First-principles data

Formula	System	Functional	Remark	Result
amorphous In-Ga-Zn oxide (In:Ga:Zn = 5:1:6)	O atom (bonded to 1 In and 3 Zn; 3.92 Å from the defect) at an O vacancy holding two H (charge 0; as two H on metals; the missing O was bonded to 1 In and 2 Zn; nearest metals Zn at 1.9 Å, In at 2.1 Å, Zn at 2.1 Å, Zn at 2.8 Å and Zn at 3.0 Å)	LAK on r²SCAN geometries	such values missed their lab check; a learned potential made the glass; includes a lasting rearrangement of the glass	C_Q (e²qQ/h) of ¹⁷O -1.83 MHz
α-Fe2O3 (01-12), clean surface	reaction Fe(OCH3)3* + 3 H* (on O) → Fe vacancy holding 3 H + Fe(OCH3)3(g) at a top Fe atom (originally bonded to 5 O), 1.35 nm² supercell	RPBE//r²SCAN+rVV10	not checked against measurements	etch product desorption energy 1.36 eV